Calculated properties

Compound	Case	Method	Remark	Result
reaction Rh(Cp)* → Rh(cyclo[CCHCHCHCH])* + H* on Si-terminated MnP-type RhSi(011) (axes b < a < c) precovered with 15.2 Si per nm²	A = 1.58 nm²	RPBE//rev-vdW-DF2	the surface itself rearranges	activation energy from the adsorbed reactant 1.74 eV
the reaction ZrCpCl2* → ZrCpCl* + Cl* on Al-terminated D023-ZrAl3(110)	-	optB88-vdW//rev-vdW-DF2	the same calculation in rev-vdW-DF2 missed its lab check	activation energy from the adsorbed reactant 0.39 eV
breakup of surface-bound Rh(PF3) into surface-bound Rh and PF3 fragments on (111)-oriented rhodium predosed with phosphorus to a surface density of 6.0 atoms/nm²	A = 1.01 nm²	r2SCAN+rVV10//rev-vdW-DF2	the same calculation in rev-vdW-DF2 missed its lab check on clean surfaces' barriers; the barrier may be too high, as the path starts above the reactants' lowest state; the slab's lower magnetic state isn't used	activation energy from the adsorbed reactant 0.71 eV
Si3H8(ads) → SiH3SiH2SiH2(ads) + H(ads) over Cp-precovered (1.9 per nm²) Co/Si-terminated CoSi(100)	A = 1.56 nm²	r2SCAN+rVV10//rev-vdW-DF2	the same calculation in rev-vdW-DF2 missed its lab check on clean surfaces' barriers; an adsorbate has partly split; an adsorbed state may be short-lived; it may split as it lands; the slab's lower magnetic state isn't used	activation energy from the adsorbed reactant 0.38 eV
surface reaction CH3OH* → CH2OH* + H* over θ-CuAl2(101) (Al/Cu termination)	-	optB88-vdW//rev-vdW-DF2	the same calculation in rev-vdW-DF2 missed its lab check	activation energy from the adsorbed reactant 1.82 eV; apparent activation energy relative to the gas-phase reactant 1.08 eV
reaction Si2H6* → 2 SiH3* on Ru/Si-terminated CsCl-type RuSi(110) precovered with 3.1 PF3 per nm²	A = 0.97 nm²	rev-vdW-DF2	this method missed its lab check on clean surfaces' barriers; an adsorbate has partly split; it may split as it lands; the barrier may be too low, as DFT didn't follow the whole path	activation energy from the adsorbed reactant 0.97 eV
Hf(NH3)I4(ads) → HfI4(ads) + NH3(ads) on mixed-terminated (Hf/N) HfN(100)	-	optB88-vdW//rev-vdW-DF2	the same calculation in rev-vdW-DF2 missed its lab check; only an estimate, as no saddle converged	activation energy from the adsorbed reactant 0.92 eV
the reaction Mo(NH)I3* → Mo(HI)NI2* on Mo/N-terminated β-Mo2N(001)	-	rev-vdW-DF2	this method missed its lab check; the program warned about an electronic state; only an estimate, as no saddle converged	activation energy from the adsorbed reactant 2.59 eV
transfer of one hydrogen atom from Ni(CH2CHCH2)2* to the surface, leaving Ni(CH2CHCH2)(CH2CHCH)*, on NiAl(110) (Al/Ni-terminated, 2.1 preadsorbed CH3CH(CH2)CH3/nm²)	A = 0.94 nm²	rev-vdW-DF2	this method missed its lab check on clean surfaces' barriers	activation energy from the adsorbed reactant 0.43 eV; apparent activation energy relative to the gas-phase reactant -0.48 eV; TS energy shift, covered minus clean surface, gas-referenced -0.16 eV
fragmentation of adsorbed COOH into CO and OH adspecies on Al-terminated Ni2Al3(10-11)	-	rev-vdW-DF2	this method missed its lab check	activation energy from the adsorbed reactant 0.59 eV
CH3CH2I* → CH2CH2I* + H* on Ru(0001) precovered with 9.8 CO/nm²	A = 1.02 nm²	r2SCAN+rVV10//rev-vdW-DF2	the same calculation in rev-vdW-DF2 missed its lab check on clean surfaces' barriers; only an estimate, as no saddle converged; further bonds break past the saddle	activation energy from the adsorbed reactant 1.13 eV
reaction Ir(MeCp)(chd)* → Ir(MeCp)* + chd* on Ir(111) precovered with 3.7 NH per nm²	1.61 nm² cell, chd: 1,3-cyclohexadiene	r2SCAN+rVV10//rev-vdW-DF2	the same calculation in rev-vdW-DF2 missed its lab check on clean surfaces' barriers; the layer has a lower arrangement that the search missed; the search may have missed a lower arrangement of the layer; the path may rise further; only an estimate, as no saddle converged	activation energy from the adsorbed reactant 1.02 eV; apparent activation energy relative to the gas-phase reactant -0.16 eV